Computed values

single Ag adatom on the Ta(100) surface
functional: transition-state theory on r2SCAN+rVV10
remark: this method missed its lab check on barriers
rate per path of hopping in the easiest direction (25 °C): 1700 s⁻¹
rate per path of hopping in the easiest direction (100 °C): 110000 s⁻¹
rate per path of hopping in the easiest direction (250 °C): 1.3e+07 s⁻¹
rate per path of hopping in the easiest direction (400 °C): 1.8e+08 s⁻¹

cubic diamond (C), Mg-O pair (Mg$_{C}$–O$_{C}$), charge +1, spin 3/2, about Cs symmetry, nucleus: C with 4 C at 1.53 to 1.55 Å, 2.33 Å from the atom with the most spin, mean of 2 alike
functional: r2SCAN on HSE06 geometries
remark: the ground state is unsure
net spin on the atom (in its Voronoi cell): 0.044 electrons

Mg3CdTe4 (P-43m), Sb on Mg's site, an ordered alloy, with the pure elements as reservoirs
functional: DFT-HSE06
remark: not checked against measurements
formation energy with Fermi level in mid gap: 3.20 eV
most stable charge with Fermi level in mid gap: 1 e
formation energy with Fermi level at valence band top (charge +2): 1.54 eV
formation energy with Fermi level at valence band top (charge +1): 1.83 eV
formation energy with Fermi level at valence band top (charge 0): 3.56 eV
formation energy with Fermi level at valence band top (charge -1): 5.75 eV

amorphous-phase Al$_{3}$O$_{3}$N, one Kr atom, most stable site in a single supercell, center 1.56 Å from the nearest unperturbed host atom, shortest guest–host distance d(Kr–O) = 2.78 Å, static
functional: r2SCAN+rVV10
remark: a learned potential made the glass; bonds of the glass change
harmonic wavenumber of the guest with the glass held still (highest mode): 170 cm-1
harmonic wavenumber of the guest with the glass held still (2nd highest mode): 150 cm-1
harmonic wavenumber of the guest with the glass held still (3rd highest mode): 130 cm-1

bare TiC(100), ordered monolayer of the phosphonic acid C4H11O3P (R-PO(OH)2 → RPO3H* + ½ H2, R = butyl), 3.06 molecules per nm², 2 per cell
functional: r2SCAN+rVV10 on rev-vdW-DF2 geometries
remark: not checked against measurements
reaction energy per molecule (from the uncoated surface and the gas, negative if favourable): -2.17 eV
work function of the uncoated surface: 4.55 eV

O elimination from adsorbed MoO$_{2}$(acac)2, giving MoO(acac)2* and O*, on Mo(321) at an Al precoverage of 5.4 nm⁻², 1.67 nm² cell, acac: acetylacetonate
functional: optB88-vdW//rev-vdW-DF2
remark: the same calculation in rev-vdW-DF2 missed its lab check on clean surfaces' barriers
activation barrier from the adsorbed reactant: 0.90 eV
energy of the transition state relative to the gas-phase reactant: -5.25 eV

BAs (F-43m), O on As's site at the As core of the 90° Shockley partial, Burgers vector 1/6⟨112⟩, line along ⟨110⟩, glide plane (111), core structure: glide set, with the double-period reconstruction, one defect per 13.5 Å of line
functional: dielectric-dependent r2SCAN hybrid on r2SCAN geometries
remark: the same calculation in r2SCAN missed its lab check in Si; includes the potential of a charged line, which depends on the cell; an electronic state is unsure
binding energy to the dislocation (positive if they attract, Fermi level 46% of the way up the gap, charge -1 at the core and 0 in the bulk): 3.61 eV

θ-Al$_{2}$O$_{3}$, F-Mg pair (F$_{O}$–Mg$_{Al}$), charge-state-specific ground-state geometry
functional: DFT-HSE06
remark: the supercell may bias an open shell's anisotropy; not checked against measurements
slope of the formation energy with tensile biaxial strain in the (001) plane (charge +1, Fermi level at the valence band top): -139 meV/%
slope of the formation energy with tensile strain under uniaxial stress along [100] (charge +1, Fermi level at the valence band top): -24 meV/%